DFT results

compound	system	theory	remark	result
fully lithiated graphite (LiC6)	J ∥ [0001] on (10-10), single crystal, Fuchs-Sondheimer-type diffuse surfaces with p = 0	r2SCAN + a Boltzmann size-effect model	not checked against measurements; its bulk resistivity comes from a calculation that missed its lab check	resistivity of a 5 nm wide square wire at 295 K 138 uOhm cm; resistivity of a 10 nm wide square wire at 295 K 79.2 uOhm cm; resistivity of a 20 nm wide square wire at 295 K 48.2 uOhm cm
CHCHCHC* on Si-terminated NbSi2(10-12)	-	rev-vdW-DF2	-	shortest C-Si distance (adsorbate C, surface Si) 1.84 Å; shortest C-Nb distance (adsorbate C, surface Nb) 2.33 Å; maximum C-C bond length within the adsorbate 1.47 Å; length of the C–H bond in the adsorbed state 1.10 Å
CH3F/Pt(111) adsorption system	-	rev-vdW-DF2	-	ZPE change on adsorption 0.02 eV; adsorbate net charge from Bader charge analysis -0.01 e; adsorbate-induced work function change, one adsorbate per 1.29 nm² -0.34 eV; largest harmonic frequency of the adsorbed species 3035 cm^-1
(001) SrTiO3/BaTiO3 perovskite SL	3 and 1 cation planes in turn, stress-free, space group Cm	r2SCAN+rVV10	not checked against measurements; its symmetry isn't settled	maximum deviation of oxygen from its ideal crystallographic position 0.09 Å
Ag_2 on TiN(111):NH, with NH in all sites of the next N layer	lowest-energy structure lying parallel to the surface	r2SCAN+rVV10	the flat form may be barely stable, or a saddle; an idealized termination	minimum Ag–Ag distance within the cluster 2.57 Å; shortest interatomic distance to H in the surface 2.41 Å; net Bader charge of the cluster -0.07 e; net Hirshfeld spin moment of the cluster 0.0 Bohr magnetons; adhesion energy of the cluster to the support, without cluster relaxation energy (positive = attractive) 0.69 eV
the gas-phase dissociative ionization e⁻ + MoO2Cl(NEt2) → MoO2(NEt2) + Cl⁺ + 2 e⁻	-	ωB97M-V//ωB97X-D3(BJ)	not checked against measurements	thermodynamic energy threshold E_thr at 0 K 17.25 eV
amorphous mixed oxide of indium, gallium and zinc in the atomic proportions 5:1:3	Zn atom (neighbours O at 1.90, 1.95, 1.95 and 2.06 Å; nearest metal In at 2.99 Å), no defects, quench #3	HSE06 ΔSCF on r2SCAN geometries	not checked against measurements; a learned potential made the glass	Zn 2p core-level binding energy shift relative to the Zn average in the defect-free film -0.14 eV
β-Si3N4(0001) with 6.0 NH2 and 6.0 NH per nm²	band of the Si-N stretch of NH2 bonded to Si (mixed with the motion of the slab's own bonds; 2 modes per cell) at the reacting site after the step N-H* + MoCl5 → N-MoCl4* + HCl, 1.5 nm² cell	r2SCAN+rVV10	such values missed their lab check in r2SCAN+rVV10; the product may have lower forms	harmonic vibrational frequency of the band's lowest mode 856 cm^-1; maximum harmonic wavenumber among the band's modes 876 cm^-1
Mo(NH3)F5* on the Mo/N-terminated β-Mo2N(001) surface	-	rev-vdW-DF2	this method missed its lab check	formation energy referenced to solid Mo and gas-phase HF, NH3 and H2 -5.89 eV
amorphous InGaZnO4 generated with a cooling rate of 270 K/ps	O atom (bonded to 2 Ga and 1 Zn; 3.58 Å from the defect) at an O vacancy (charge +2; the missing O was bonded to 3 In and 1 Ga; nearest metals In at 2.0 Å, In at 2.2 Å, Ga at 2.8 Å, In at 2.8 Å and In at 3.5 Å)	DFT (r2SCAN)	not checked against measurements; a learned potential made the glass; the structure isn't a minimum in HSE06; includes a lasting rearrangement of the glass; without the cell's charged background, about 0.2 eV higher per unit of positive charge; with the core hole its sign may differ	O 1s binding energy shift in the initial-state approximation, relative to the O mean in the pristine film 0.08 eV; ΔEB(O 1s, initial state) with respect to the same site in the defect-free cell -0.50 eV
Ru(PF3)2 adsorbed on Ru/Si-terminated CsCl-type RuSi(110)	-	RPBE//rev-vdW-DF2	the same calculation in rev-vdW-DF2 missed its lab check	formation energy referenced to solid Ru and gas-phase HF, PH3 and H2 -2.79 eV
gas-phase dissociation MoMeF5⁻ → MoF5 + CH3⁻	-	ωB97M-V//ωB97X-D3(BJ)	not checked against measurements	0 K dissociation energy 4.61 eV